crystal & symmetry & case & method & remark & E$_{form}$ [eV atom⁻¹] & measured \\
\hline
HfWSi4 & F222 & - & GGA-PBE & doubtful: it includes the strain energy of another functional's geometry & -0.34 & - \\
Pb2ZrGeO6 & Amm2 & - & SevenNet-l3i5 (machine-learned potential) & - & -1.91 & - \\
Y6ScAlN8 & C2/m & - & r2SCAN meta-GGA & - & -1.81 & - \\
MnP-type NiGe & - & - & PW91 & - & -0.31 & - \\
ScAlN2 & R-3m & - & DFT-LDA & doubtful: it includes the strain energy of another functional's geometry & -1.95 & - \\
Na3Ag2NiO4 & Pmn21 & - & PBE+U & - & -0.98 & - \\
Co3 Cu3 Ni1 Zn1 & P$\bar{6}$m2, no. 187 & - & PET-OMat-S (machine-learned potential) & - & 0.08 & - \\
Bi2 Pb1 Te4 & I$\bar{4}$m2, no. 119 & - & AM05 & - & -0.15 & Bi2 Pb1 Te4 (R-3m): formation enthalpy -150 kJ/mol \\
Co1 Pd2 Si6 & Immm, no. 71 & - & GGA-PBE & - & -0.29 & - \\
Al1 As3 Bi1 In3 & R3m, no. 160 & - & GGA-PBE & doubtful: it includes the strain energy of another functional's geometry & -0.14 & - \\
Hf1 O5 W1 & C2/m, no. 12 & Cm ordered phase, 71% dissimilar pairs & GGA-PBEsol & - & -2.74 & - \\
C1 Cu3 Se1 & Pmmm, no. 47 & - & SevenNet-l3i5 (machine-learned potential) & - & 0.48 & - \\
MnFeP2 & Cm & - & GGA-PBEsol & - & -0.75 & - \\
Bi2 O6 Ti1 Zn1 & Amm2, no. 38 & - & SevenNet-0 (machine-learned potential) & - & -1.82 & - \\
Au1 Hg1 Sn8 & C222, no. 21 & - & AM05 & - & -0.09 & - \\
Ni2PCl & P3m1 & - & GGA-PBEsol & - & -0.18 & - \\
Cl6 Ni1 Rh1 & C2, no. 5 & - & DFT-LDA & - & -0.85 & - \\
N2 Ni1 Pb2 & I4/mmm, no. 139 & - & DFT-LDA & doubtful: it includes the strain energy of another functional's geometry & 0.50 & - \\
Au3InGe4 & P-3m1 & - & LAK & doubtful: it includes the strain energy of another functional's geometry & 0.25 & - \\
Cd3 S1 Se1 Te1 & P3m1, no. 156 & - & revPBE+D3(BJ) & doubtful: it includes the strain energy of another functional's geometry & -0.46 & - \\
Zn8S4Te3Se & P3m1 & - & GGA-PBE & - & -0.60 & - \\
inverse spinel MgGa2O4 & Imma & - & GGA-PBE & - & -2.14 & - \\
Cd1 Mo1 S6 Sr2 & I4/m, no. 87 & - & PET-OMat-S (machine-learned potential) & - & -0.97 & - \\
SnWS2Te2 & P3m1 & - & rev-vdW-DF2 & - & -0.25 & - \\
KEuNi2As2 & P-3m1 & - & PET-OMat-S (machine-learned potential) & - & -0.57 & - \\
Ge1 Li2 Te6 W1 & R3, no. 146 & - & PET-MAD-S 1.6 (machine-learned potential) & - & -0.23 & - \\
Pt1 S2 Se2 Sn1 & P3m1, no. 156 & - & PET-OMat-S (machine-learned potential) & doubtful: it includes the strain energy of another functional's geometry & -0.37 & - \\
Ga1 O3 Sc1 & R32, no. 155 & - & SevenNet-l3i5 (machine-learned potential) & - & -2.63 & - \\
Bi1 Fe4 Na1 O8 & R3m, no. 160 & - & LAK & not the ground state; doubtful: it includes the strain energy of another functional's geometry & -1.57 & - \\
Ga1 Ni3 Zn2 & P4/mmm, no. 123 & - & GGA-PBEsol & - & -0.32 & - \\
B2 FeCo & Pm$\bar{3}$m, no. 221 & - & rev-vdW-DF2 & - & -0.03 & - \\
Pt2 S1 Se3 & P2$_{1}$/m, no. 11 & - & r2SCAN+rVV10 & doubtful: it includes the strain energy of another functional's geometry & -0.45 & - \\